{"formula": "Hf0.5Zr0.5O2/SiO2 (IL)/Si(001)", "case": "Zr atom (bonded to 6 O at 2.01 to 2.34 Å; 2.2 Å from the defect's centre; 3.1 Å into the amorphous Hf0.5Zr0.5O2 from the SiO2/Hf0.5Zr0.5O2 interface nearest the channel's lower face) at an O vacancy (charge 0; 0.9 Å into the amorphous Hf0.5Zr0.5O2 from the SiO2/Hf0.5Zr0.5O2 interface nearest the channel's lower face) in a stack", "xc": "HSE06 ΔSCF", "remark": "atoms' shifts narrowly missed their lab check; one small model of the interface; a final state kept from drawing electrons into an empty level", "ΔBE(Zr 3d) vs. the interior mean of defect-free amorphous Hf0.5Zr0.5O2 [eV]": -0.08}
{"formula": "Li atom inserted into amorphous TaB2", "case": "relaxed from the largest voids, mean over sites", "xc": "PBEsol on r²SCAN geometries", "remark": "the same calculation in r2SCAN missed its lab check; a learned potential made the glass; other atoms move most in some hops; the glass settled further at some sites; single hops understate the barrier to diffusion", "minimum single-hop barrier [eV]": 2.45, "solution energy at the saddle point of the lowest-barrier hop, relative to bulk Li [eV]": 2.16}
{"formula": "otherwise Cl-saturated Ge(001)(2×1)", "case": "reaction SiHCl3(g) → SiCl3* + H* (dissociative adsorption) at the two atoms of one dimer (bare Ge and bare Ge), 2.56 nm² cell", "xc": "transition-state theory on r²SCAN+rVV10", "remark": "this method missed its lab check on barriers", "log10 r (r in s⁻¹ per free site), from the gas phase at 1 Torr and 300 °C": -2.1, "log10 r (r in s⁻¹ per free site), from the gas phase at 1 Torr and 400 °C": -1.6, "log10 r (r in s⁻¹ per free site), from the gas phase at 1 Torr and 500 °C": -1.3, "log10 of the rate constant in s⁻¹ from the adsorbed state at 300 °C": 3.8, "log10 of the rate constant in s⁻¹ from the adsorbed state at 400 °C": 5.0, "log10 of the rate constant in s⁻¹ from the adsorbed state at 500 °C": 6.0}
{"formula": "HfO2/SiO2 (IL)/Si(001)", "case": "added O atom (bonded to 2 Si at 1.62 Å with an angle of 162°; 3.5 Å into the Si from the Si/SiO2 interface at the channel's upper face) at interstitial O (charge 0; 3.5 Å into the Si from the Si/SiO2 interface at the channel's upper face) in a stack", "xc": "HSE", "remark": "one small model of the interface", "IAO partial charge on O in the ground state [e]": -0.92}
{"formula": "tetragonal intermetallic CuAl2", "sg": "I4/mcm", "case": "osmium diffusing by the vacancy mechanism, on Al's site, paired with a vacancy of Al", "xc": "PBEsol on r²SCAN geometries", "remark": "not checked against measurements; activation energies built on it missed their lab check", "barrier to long-range 3D migration [eV]": 1.11, "highest saddle-point energy for solute jumps, relative to the most stable solute–vacancy pair [eV]": 1.11}
{"formula": "monoclinic (P21/c) Hf0.5Zr0.5O2 with Sr on 3.12% of the cation sites and Ta on 6.25% of the cation sites", "case": "stress-free, one quasi-random Zr15Hf14Ta2SrO64 cell", "xc": "r²SCAN", "remark": "not checked against measurements", "direction-averaged optical permittivity": 4.73}
{"formula": "diffusion of the interstitial Cu along the Σ7 (321)[-111] symmetric tilt grain boundary in rock-salt TiN", "xc": "r²SCAN", "remark": "not checked against measurements", "ΔE_m ([-111]) [eV]": 2.41}
{"formula": "adsorbed Si2Cl6 → adsorbed SiCl2SiCl3 + adsorbed Cl on Ni/Si-terminated NiSi(111) bearing 0.6 iPr-dad ligands per nm²", "case": "1.54 nm² cell, iPr-dad: 1,4-diisopropyl-1,4-diazabutadiene", "xc": "r²SCAN+rVV10//rev-vdW-DF2", "remark": "the same calculation in rev-vdW-DF2 missed its lab check on clean surfaces' barriers; the clean surface's cell may differ in width", "transition-state energy relative to that on the clean surface, both referenced to the gas phase [eV]": -0.01}
{"formula": "a single Nb adatom at a close-packed step of Cu(100)", "xc": "transition-state theory on PBEsol with r²SCAN+rVV10's prefactor", "remark": "the same calculation in r2SCAN+rVV10 missed its lab check on barriers; the adatom is metastable, as it's lower once it enters or rearranges the surface; functionals disagree on its spin", "terrace hopping rate per path at 25 °C [s⁻¹]": 20, "terrace hopping rate per path at 100 °C [s⁻¹]": 3500, "terrace hopping rate per path at 250 °C [s⁻¹]": 1.3e+06, "terrace hopping rate per path at 400 °C [s⁻¹]": 3.3e+07}
{"formula": "cubic diamond (C)", "case": "Mg_C-V_C complex, charge -1, spin 3/2, about C2h symmetry, nucleus: C with 4 C at 1.53 to 1.55 Å, 2.41 Å from the atom with the most spin, mean of 4 alike, the higher in isotropic coupling's size of 2 such", "xc": "r²SCAN on HSE06 geometries", "remark": "the ground state is unsure", "Voronoi spin population of the atom [electrons]": 0.027}
{"formula": "reaction Cu(Cp)* → Cu* + (Cp)* on Al/Cu-terminated η2-CuAl(001) (axes b < c < a)", "xc": "rev-vdW-DF2", "remark": "this method puts whole depositions too far uphill", "energy of reaction with all species adsorbed separately [eV]": 0.07}
{"formula": "bare α-Al2O3(0001)", "case": "Cl atom (bonded to Al of the surface) of the adsorbed product of the step BCl3 → BCl2* + Cl*, coverage 0.73 per nm²", "xc": "r²SCAN on r²SCAN+rVV10 geometries", "remark": "the product may have lower forms", "ground-state q_Bader(Cl) [e]": -0.84, "Bader charge on core-ionised Cl, counting the hole's positive charge [e]": 0.02, "number of electrons gained by the adsorbate on core-hole formation from Bader analysis, which overestimates the charge transfer": 0.14}
{"formula": "a-GeS2", "case": "reaction Ge-S + NH3 → Ge-NH2 + H-S of one molecule with one Ge-S bond, at one 2.23 Å bond picked as typical, with the attacked Ge bonded to 4 S, and the leaving S to 2 Ge at an angle of 109° to the bond", "xc": "PBE0-D3(BJ) on r²SCAN+rVV10 geometries", "remark": "the same calculation in r2SCAN+rVV10 missed its lab check on reaction energies; a learned potential made the glass; other bonds change too", "reaction energy relative to the gas-phase molecule and the pristine glass (negative = exothermic) [eV]": 0.52}
{"formula": "dissociation of adsorbed N2H4 into adsorbed NH2NH and H on NH-precovered Mo(321) (12.6 NH per nm²)", "case": "1.11 nm² cell", "xc": "harmonic transition-state theory on rev-vdW-DF2", "remark": "this method missed its lab check on clean surfaces' barriers", "log10 of the forward rate constant in s⁻¹ at 200 °C": 7.0, "log10 of the forward rate constant in s⁻¹ at 300 °C": 8.1, "log10 of the forward rate constant in s⁻¹ at 400 °C": 8.8, "base-10 logarithm of the per-site reverse rate constant in s⁻¹ at 300 °C and unit coverages": -2.5}
{"formula": "phosphosilicate glass (PSG) with P:Si = 1:8 (Si32P4O74 model)", "case": "reaction Si-O + CH3OH → Si-OCH3 + H-O of one molecule with one Si-O bond, at the bond with the lowest transition state found", "xc": "r²SCAN on r²SCAN+rVV10 geometries", "remark": "barely checked against measurements; the glass is a bond-switching model; probably about 0.2 eV too low, to judge by coupled cluster on molecules", "reaction barrier measured from the molecule's most stable state beside the bond [eV]": 0.76}
{"formula": "a-In-Zn-O (cation ratio In:Zn = 1:5)", "case": "O atom (neighbours Zn at 1.96 Å (which has 4 O), Zn at 1.99 Å (4 O), Zn at 2.00 Å (4 O), In at 2.12 Å (5 O)), defect-free, quenched sample 5, 1 eV broadening, energy scale calibrated to ZnO's measured peak", "xc": "r²SCAN with a full core hole", "remark": "such values missed their lab check; a learned potential made the glass", "O K-edge XANES onset energy at σ = 0.25 Mb [eV]": 531.78, "O K-edge XAS centroid (528–548 eV) [eV]": 538.74, "energy position of peak 1 of 2 in the O K-edge X-ray absorption near-edge structure [eV]": 534.5, "O K-edge absorption peak energy (2nd of 2 peaks) [eV]": 539.3}
{"formula": "AlH(CH3)2 adsorbed on the N(CH3)2-precovered Al-terminated Al3Ta(110) surface (3.6 N(CH3)2/nm²)", "case": "1.4 nm² cell", "xc": "rev-vdW-DF2", "remark": "this method missed its lab check on clean surfaces", "adsorbate binding energy (negative = attractive) [eV]": -1.03, "adsorption energy difference from the bare surface (positive if weaker) [eV]": 0.67}
{"formula": "(101)-oriented alpha-cristobalite SiO2 with 4.9 Q3 Si-OH surface sites per nm²", "case": "band of the bend of OH bonded to Hf and Si (mixed with the Si-O stretch of O bonded to Hf and Si; 2 modes per cell) at the reacting site after the step O-HfI3* + NH3 → O-HfI2(NH2)* + HI (earlier: HfI4 binds at O-H and loses I as HI), 1.6 nm² cell", "xc": "GGA-PBEsol", "remark": "such values missed their lab check in r2SCAN+rVV10; another conformer than in r2SCAN+rVV10; the product may have lower forms", "intensity-weighted centroid of the harmonic frequencies [cm⁻¹]": 1000}
{"formula": "h-BN", "sg": "P63/mmc", "case": "Al_B-O_N complex, at the measured lattice, charge -1, atom: Al with 2 N at 1.82 Å, 1 O at 1.91 Å and 1 B at 2.16 Å, part of the defect", "xc": "r²SCAN ΔSCF", "remark": "such values missed their lab check, which had only other elements", "Al 2p BE shift referenced to the aluminum-on-boron defect with charge 0 [eV]": -1.43, "initial-state term of ΔE_B(Al 2p) (reference: Al on the B site, defect charge 0) [eV]": -1.15, "final-state relaxation contribution to the Al 2p BE shift (reference: Al on the B sublattice at charge 0) [eV]": -0.28}
{"formula": "the product complex of the gas-phase protolysis Rh(C2H4)2Cp + CH3SH → Rh(C2H4)2(CH3S) + CpH", "case": "singlet", "xc": "PBE0-D3(BJ)//ωB97X-D3(BJ)", "remark": "not checked against measurements", "ΔH_298 with respect to the isolated reactants [kJ mol⁻¹]": 45.9}
{"formula": "amorphous In-Ga-Zn oxide (In:Ga:Zn = 4:1:1)", "case": "In atom (bonded to 6 O at 2.05 to 2.53 Å), defect-free, quenched sample 5", "xc": "r²SCAN", "remark": "such values missed their lab check, which had only other elements; a learned potential made the glass", "C_Q (e²qQ/h) of ¹¹⁵In [MHz]": 231, "EFG asymmetry parameter η": 0.81}
{"formula": "freestanding (001)-oriented Hf0.5Zr0.5O2 thin film 6 cation layers thick, cut from the ferroelectric orthorhombic Pca2_1 phase", "case": "polar axis c, Hf and Zr in alternate planes, 1×2 cell, with 2 × (OH⁻ added on the positive face and H⁺ added on the negative face), doped with 2 Sc for Hf and 1 O vacancy per 53 Å² cell, dopants in the outermost cation layer at the polarization's positive face", "xc": "one-shot HSE06 on r²SCAN+rVV10 orbitals and geometries", "remark": "the same calculation in r2SCAN+rVV10 missed its lab check; includes a lasting rearrangement of the host; includes a rearrangement of a face with the dopants in the middle", "E_seg relative to the middle of the film (negative means favorable) [eV per Sc]": -0.070}
{"formula": "tetragonal (P42/nmc) Hf0.5Zr0.5O2:Be with Be at a cation-site fraction of 3.12% and compensating V_O at an O-site fraction of 1.56%", "case": "clamped to the polar phase's (001) plane at +2% biaxial strain, in its own lowest orientation, one quasi-random Zr16Hf15BeO63 cell", "xc": "r²SCAN+rVV10", "remark": "this method missed its lab check; the tetragonal cell is distorted, and is tetragonal only on average", "relative energy with respect to the ferroelectric Pca2_1 film [meV per formula unit]": 18.2}
{"formula": "beta-Ga2O3", "sg": "C2/m", "case": "Ca on Ga's site next to In on Ga's site, charge +1, spin 1, on the Ga site with 6 O at a mean 2.00 Å and the Ga site with 6 O at a mean 2.00 Å, about C1 symmetry, nucleus: Ga with 4 O at 1.80 to 1.90 Å, 3.88 Å from the atom with the most spin", "xc": "DD-PBE0 on HSE06 geometries", "C_Q(⁶⁹Ga) [MHz]": 34.8, "Voronoi spin population of the atom [electrons]": -0.005}
{"formula": "P6_3mc InN with a substitutional Si_In concentration of 8.9×10²⁰ cm⁻³ (2.78% of In sites)", "case": "periodic array of neutral dopants, at the undoped r2SCAN lattice, no spin-orbit coupling", "xc": "HSE06 on r²SCAN geometries", "remark": "this method missed its lab check", "calculated ΔE_g (undoped host, same electron density, jellium background) [eV]": -0.088, "shift of the absorption edge to higher energy in the dopant-free host with the same number of extra electrons in jellium [eV]": 1.678, "optical effective mass m*_opt of the dopant-free host with as many extra electrons and a uniform neutralizing background [m₀]": 0.381, "unscreened plasma energy E_p of the undoped host with an equal conduction-electron density on a uniform positive background [eV]": 1.80}
{"formula": "cubic W", "sg": "Im-3m", "case": "random substitution of tungsten by rhodium, 12.0 per 100 lattice sites", "xc": "GGA-PBEsol", "shortest Rh–Rh distance [Å]": 2.72, "shortest Rh–W distance [Å]": 2.56, "shortest W–W distance [Å]": 2.61}
{"formula": "Ru atom inserted into amorphous GeSe", "case": "charge 0, mean over cells' lowest sites", "xc": "DD-PBE0 on r²SCAN geometries", "remark": "not checked against measurements; a learned potential made the glass", "insertion energy relative to an isolated Ru atom [eV]": -6.66}
{"formula": "extra In atom in densified amorphous SiO2", "case": "charge +1, mean over cells", "xc": "r²SCAN", "remark": "not checked against measurements; the glass is a bond-switching model", "E_m (10 Å, from lowest-energy site) [eV]": 2.36}
{"formula": "intermediate formed when Mo(CH3)2Cl2 undergoes gas-phase ligand exchange with Al(CH3)3 to yield Mo(CH3)3Cl and Al(CH3)2Cl", "case": "triplet, with both the old and the new bonds", "xc": "r²SCAN-D4//ωB97X-D3(BJ)", "remark": "not checked against measurements", "ΔH_298 with respect to the isolated reactants [kJ mol⁻¹]": -75.5}
{"formula": "cleavage of Si2Cl6* into SiCl2SiCl3* + Cl* on a TaSi2(10-12) slab terminated by Si and pre-covered by 6.5 CH3 per nm²", "case": "1.53 nm² cell", "xc": "RPBE//rev-vdW-DF2", "remark": "the surface itself rearranges; the barrier may be too low, as DFT didn't follow the whole path; the reactant is unbound in this method, so this means little", "E_a from the adsorbed reactant [eV]": 1.05}
{"formula": "pre-reaction complex of the gas-phase protolysis Sn(OH)3Cl + H2O → Sn(OH)4 + HCl", "case": "singlet", "xc": "r²SCAN-D4//ωB97X-D3(BJ)", "remark": "not checked against measurements", "ΔH_298 with respect to the isolated reactants [kJ mol⁻¹]": -55.7}
{"formula": "bare, unpassivated (-111) surface of the monoclinic polymorph of ZrO2", "case": "surface Zr atom (bonded to 6 O, and to O of the adsorbate; 1.4 Å below the adsorbate-free surface's top heavy atom; one of 3 alike) beside intact adsorbed dicobalt hexacarbonyl tert-butylacetylene, coverage 0.75 per nm²", "xc": "PBEsol ΔSCF on r²SCAN+rVV10 geometries", "remark": "its lab check passed, but had no case like this; its calibration, in a metal, may not carry over; at best metastable, as a reacted form is lower; less sure, as electrons probably drifted into a level that the hole pulls down; less sure for a transition metal in a compound", "Zr 3d5/2 BE (vs. E_vac of the adsorbate-free surface, one-point calibration to experiment) [eV]": 186.47}